DFT results

BCl3 on the 2×1 reconstructed Ge(100) surface terminated by one H per dimer atom, 0.78 intact molecules per nm² by r²SCAN+rVV10 -> shortest bond length between an B atom of the adsorbate and an H atom of the surface 1.44 Å, largest B-Cl bond length change upon adsorption 0.068 Å